DFT results

compound & symmetry & method & remark & energy relative to the P6/mmm order with 67% unlike pairs [meV/atom] \\
\hline
MgLu2B6 & P6_3/mmc & r2SCAN+SOC & doubtful: it includes the strain energy of another functional's geometry & 20.37 \\